First-principles data

| formula | space group | case | method | remark | formation energy [eV] |
|---|---|---|---|---|---|
| GaAg8 | I4/mmm, No. 139 | neutral H interstitial, 27-atom supercell, Ga-rich conditions | HSE06 | doubtful: it includes the strain energy of another functional's geometry | 0.77 |
| Ti2HfMg3N6 | C2/m, No. 12 | neutral N self-interstitial, 48-atom cell, μ_i = μ_i(pure element) | rVV10 | doubtful: it includes the strain energy of another functional's geometry | 3.77 |
| Fr2ZnTe2 | C2/c | neutral Te vacancy, 30-atom cell, from the pure elements | r2SCAN+D3(BJ)-ATM | doubtful: it includes the strain energy of another functional's geometry | 3.35 |
| Sn2La9Mg | P4/mmm, No. 123 | neutral La self-interstitial, 24-atom cell, μ_i = μ_i(pure element) | PBEsol | - | 1.95 |
| NiIr3 | Pmmm, No. 47 | neutral Ni vacancy, 32-atom supercell, Ir-rich conditions | PBEsol | - | 1.77 |
| YBr3 | - | neutral Br-on-Y antisite in a sheet, 32-atom cell, Br-rich | r2SCAN | - | 1.86 |
| TaNbC2 | R3m | neutral Nb vacancy, 28-atom cell, from the pure elements | HSE06 | doubtful: it includes the strain energy of another functional's geometry | 6.98 |
| PbMgSSe | P-6m2, No. 187 | neutral antisite S on the Se sublattice, 32-atom cell, μ_i = μ_i(pure element) | rSCAN | doubtful: it includes the strain energy of another functional's geometry | -0.25 |
| Ag4Au7Pd | P-1, No. 2 | neutral Au vacancy (site 3 of 4), 24-atom cell, μ_i = μ_i(pure element) | PET-OMAD-S (machine-learned potential) | - | 0.92 |
| InMg7 | Fm-3m, No. 225 | neutral Mg vacancy (next to 12 Mg), 64-atom supercell, Mg-rich conditions | HSE06 | doubtful: it includes the strain energy of another functional's geometry | 1.07 |
| Cu19Ag | P-1, No. 2 | neutral Cu vacancy (site 9 of 10), 40-atom supercell, Ag-rich conditions | SOGGA11 | doubtful: it includes the strain energy of another functional's geometry | 0.56 |
| RuTaSi | Pnma, No. 62 | neutral Si vacancy, 24-atom cell, μ_i = μ_i(pure element) | optPBE-vdW | doubtful: it includes the strain energy of another functional's geometry | 3.07 |
| FeMoV2 | P4/mmm, No. 123 | neutral vanadium vacancy, 32-atom cell, μ_i = μ_i(pure element) | PBEsol | - | 3.28 |
| ZrCoPt2 | I4/mmm | neutral Zr-on-Pt antisite, 36-atom cell, from the pure elements | r2SCAN | - | 1.59 |
| Al12CoMn | Amm2, No. 38 | neutral Al vacancy (next to 10 Al and 1 Co), 28-atom cell, μ_i = μ_i(pure element) | r2SCAN | - | 0.35 |
| Ti8CN4 | R-3m, No. 166 | neutral N vacancy (site 2 of 2), 26-atom cell, μ_i = μ_i(pure element) | PET-OMat-S (machine-learned potential) | - | 4.30 |